{"compound": "HfFe₄Ge₂", "space_group": "No. 136", "system": "(100)-oriented surface, thickness t = 3.5 Å", "method": "PBEsol", "magnetic moment [μ_B/atom]": 0.9}
{"compound": "LaFe₂Si", "system": "(112̄0)-cut slab, about 8 Å thick, orientation given in the ordered crystal's axes, with nickel in place of the outermost iron", "method": "PBEsol", "magnetic moment [μ_B/atom]": 0.4}
{"compound": "Zr2VCo3", "space_group": "P63/mmc", "system": "(10-10) surface, 4.3 Å film", "method": "r2SCAN", "remark": "doubtful", "magnetic moment [μ_B/atom]": 0.3}
{"compound": "CoNi", "space_group": "P-6m2", "system": "(11-20) surface, 3.7 Å film", "method": "PBEsol+SOC", "magnetic moment [μ_B/atom]": 1.3}
{"compound": "Ba2CaRuO6", "space_group": "Fm-3m", "method": "WC", "remark": "not the ground state", "magnetic moment [μ_B/atom]": 0.2}
{"compound": "B2 ZrCo", "space_group": "Pm-3m", "system": "(110) surface, 6.7 Å film", "method": "MVS", "remark": "not the ground state", "magnetic moment [μ_B/atom]": 0.1}
{"compound": "RhCo₃", "space_group": "No. 194", "system": "(0001)-oriented surface, thickness t = 8.1 Å", "method": "PBEsol", "magnetic moment [μ_B/atom]": 1.5}
{"compound": "Fe₃S", "space_group": "No. 82", "method": "HSE06", "magnetic moment [μ_B/atom]": 2.1}
{"compound": "ScCo₄Au", "space_group": "No. 216", "method": "PBEsol", "magnetic moment [μ_B/atom]": 0.9}
{"compound": "Zr₂FeIn", "space_group": "No. 123", "system": "(110)-oriented surface, thickness t = 11.1 Å", "method": "rMS-RPBEl", "magnetic moment [μ_B/atom]": 0.1}
{"compound": "MnPtAl", "space_group": "No. 194", "method": "r2SCAN", "magnetic moment [μ_B/atom]": 1.3}
{"compound": "SrMnNiAs₂", "space_group": "No. 119", "method": "LDA", "magnetic moment [μ_B/atom]": 0.5}